Calculations on the ligand redistribution Hf(CH3)2I2(g) + Al(CH3)3(g) → Hf(CH3)3I(g) + Al(CH3)2I(g) with ωB97X-D3(BJ) yield a R_Hf–I (reacting bond in reactant 1) of 2.67 Å, a Mayer bond index for the Hf-I bond that reacts in the first reactant of 1.13, an atomic charge of Hf in the first reactant from Hirshfeld population analysis of 0.60 e, a bond distance d(Al–C) (reactant 2, reacting bond) of 1.96 Å, a Mayer bond order (MBO) of the reactive Al–C bond in the second reactant of 1.05 and an aluminum partial charge in reactant 2 (Hirshfeld scheme) of 0.59 e.
Calculations on Hf(CH3O)3I + HI → Hf(CH3O)2I2 + CH3OH (gas-phase protonolysis) with ωB97X-D3(BJ) yield a new Hf–I bond length in the first product of 2.70 Å, a Mayer bond order of the first product's new hafnium–iodine bond of 1.04, a net atomic charge of Hf in the first product by Hirshfeld partitioning of 0.65 e, a H-O bond length in the second product (bond formed by the reaction) of 0.96 Å and a H-O Mayer BO (bond formed, product 2) of 0.98.